Computed values

compound, symmetry, case, method, remark, enthalpy difference with respect to the Fm-3m structure [meV atom⁻¹]
Pb2ZrSnO6, P4mm, at 7.5 GPa, TPSS, doubtful: it includes the strain energy of another functional's geometry, -8.30